DFT results

PET-MAD-S 1.6 (machine-learned potential) gives ordered In$_{0.25}$Ga$_{0.25}$Al$_{0.5}$N (space group R3m) a volume of 12 Å³/atom. WC predicts that CaSn$_2$ (space group P$\bar{3}$m1) ([11$\bar{2}$0] axis strained uniaxially by +1.5%) has a calculated band gap of 0.0 eV. r²SCAN-L predicts that Be$_3$MgSeTe$_3$ (space group R3m) ([0001] axis strained uniaxially by -2.4%) has a calculated smallest direct gap of 1.992 eV. rVV10 predicts that YBi$_3$Se$_4$F$_4$ (space group P3m1) has a mean electron effective mass of 0.41 m_e. GW (G₀W₀@r²SCAN) predicts that Ag2CdSnSTe3 (space group Cm) (-1% uniaxial strain along [010]) has a calculated band gap of 0.5 eV. PBEsol gives ZnIn$_2$SiO$_6$ (space group R$\bar{3}$) an elastic constant C33 of 256.6 GPa, an elastic constant C44 of 60.45 GPa, a Poisson's ratio (Hill average) of 0.305, a longitudinal speed of sound in a polycrystal of 6.237 km/s, a transverse speed of sound in a polycrystal of 3.303 km/s and an elastic Debye temperature of 503.8 K. LDA gives CsBiF$_4$ (space group P4/mmm) a volume of 18 Å³/atom. r²SCAN+D3(BJ) gives Zr$_3$S$_2$SeTe$_3$ (space group Cm) (6 GPa) a lowest optical phonon at the zone centre (negative if imaginary) of 43.60 cm⁻¹. r2SCAN predicts that Ta$_2$NiIrPt$_2$Zn$_2$ (space group C222) (-0.8% biaxial strain parallel to (001)) has a volume of 15 Å³/atom. WC gives Ca$_2$MgSe$_3$ (space group P$\bar{3}$m1) a hole mass (harmonic mean over directions) of 0.402 m_e. r2SCAN predicts that quartz-type AlAsO$_4$ (remark: without LO-TO splitting) has a highest zone-center phonon frequency of 1027 cm-1. HSE06 predicts that YZrAs$_2$ (space group R$\bar{3}$m) has a volume of 22 Å³/atom.